Computed values

BiSbAsPO10 [P1]
functional: HSE06
remark: doubtful: it includes the strain energy of another functional's geometry
energy of mixing ΔE_mix (reference states: BiSbAs2O10 and BiSbP2O10, both in space group P-1): 6.981 meV atom⁻¹